Computed values

SevenNet-0 (machine-learned potential) gives ordered Ga0.4Al0.6P0.6As0.4 [Cm, no. 8] a Voigt–Reuss–Hill shear modulus of 33.27 GPa and a VRH Young's modulus of 87.47 GPa.
PBE predicts that MgZn3O4 [Pmm2] (-0.75% biaxial strain in the (001) plane) has an effective mass of electrons of 0.20 mₑ.